formula & space group & case & functional & remark & result \\
\hline
In adsorbed on free-standing single-layer GaS & - & - & rev-vdW-DF2 & not checked against measurements & binding energy of the free neutral atom to the sheet (positive if bound) 0.97 eV \\
hexagonal Co & P6$_3$/mmc, hexagonal & step kink (close-packed steps, A/B alternating) on the (0001) surface, unreconstructed, from the vicinal (-1 3 -2 18) surface with kinks 6.1 Å apart and terraces 7.7 Å wide, mean of the A and B steps, mean over the Co atoms with 10 neighbours within 2.92 Å & DFT-PBEsol & - & displacement u$_⊥$ from the bulk lattice site (normal to the vicinal plane, positive outwards) 0.04 angstrom; average bond length change relative to bulk -0.2 %; centre of the occupied d band (ε$_d$ − E$_F$) -2.09 eV; atomic moment μ$_{at}$ 1.65 μB \\
homogeneous gas reaction InF$_3$ + SiF$_2$ → In(SiF$_3$)F$_2$ (bond insertion) & - & - & PBE0-D3(BJ)//ωB97X-D3(BJ) & - & molar reaction enthalpy Δ$_r$H at T = 298 K -289.5 kJ/mol \\
trigonal Ni$_2$Al$_3$ & P$\bar{3}$m1, trigonal & Mg diffusion via vacancies, on Al's site, paired with a vacancy of Al, rich limits set by the pure elements or spontaneous vacancies, ignoring other compounds & PBEsol on r2SCAN geometries & the same calculation in r2SCAN missed its lab check; an upper bound; diffusion in real samples may be far faster & activation energy for diffusion including vacancy formation in the nickel-rich limit 2.69 eV; activation energy for diffusion including vacancy formation in the aluminum-rich limit 3.72 eV \\
Mo2N & I41/amd & free-standing 0.21 nm thick (100) film, 1 atomic layer, 300 K, current along [001] & RPBE on rescaled r2SCAN geometries & not checked against measurements & ballistic conductance per unit width for a Fermi level shift of -0.2 eV 2.61 G₀/nm; ballistic conductance per unit width for a Fermi level shift of -0.1 eV 2.78 G₀/nm; ballistic conductance per unit width for a Fermi level shift of +0.1 eV 1.74 G₀/nm; ballistic conductance per unit width for a Fermi level shift of +0.2 eV 1.16 G₀/nm \\
amorphous SiO2 with 4.1 OH per nm² & - & Zr atom (in C6H16N2Zr; bonded to 2 N, and to 2 O of the surface) of the adsorbed product of the step O-H* + O-Zr(NEtMe)3* → (O)2Zr(NEtMe)2* + HNEtMe (earlier: Zr(NEtMe)4 binds at O-H and loses NEtMe as HNEtMe), coverage 0.69 per nm² & r2SCAN+rVV10 & one small patch, and a learned potential made the glass; the surface is metastable, as it has a lower form; the product may have lower forms & distance from Zr to its nearest bonded N neighbour 2.00 angstrom; Zr-N bond length (max) 2.01 angstrom; shortest Zr–O_surf bond distance 2.03 angstrom; distance from Zr to the farthest surface O atom bonded to it 2.07 angstrom; height above the topmost non-hydrogen atom of the adsorbate-free surface 0.1 angstrom \\
H_O-doped Zn$_2$SnO$_4$ (P$_{4122}$) at 3.12% site fraction, 1.5×10²¹ H/cm³ & - & periodic array of neutral dopants, site beside 3 Zn and 1 Sn, at the undoped r2SCAN lattice, site symmetry 1, no spin-orbit coupling & TASK on r2SCAN geometries & not checked against measurements & cell volume times rms matrix element of the dopant potential between conduction states separated by 0.81 Å⁻¹ and lying 1.69 eV from the band edge 170 eV Å³ \\
gaseous S(OiPr)2 & - & name: diisopropoxosulfur & binary-encounter-Bethe (BEB) theory on Hartree-Fock orbitals with an ωB97M-V threshold & not checked against measurements & total electron ionization cross section at 70 eV 21.4 Å²; total electron ionization cross section at 100 eV 21.2 Å²; total electron ionization cross section at 200 eV 17.1 Å²; total electron ionization cross section at 500 eV 10.2 Å²; total electron ionization cross section at 1000 eV 6.19 Å² \\